Simulation summary

| Crystal | Space group | Case | Theory | Result |
|---|---|---|---|---|
| InGaSeTe | R3m | - | PBE+D3(BJ) | lowest optical phonon at the zone centre (negative if imaginary) 41.90 cm⁻¹ |
| ordered Mg₀.₇₅Cd₀.₂₅O | Pm-3m | -1.5% equibiaxial strain in (111) | DFT (PBE) | mean electron effective mass 0.26 m_e |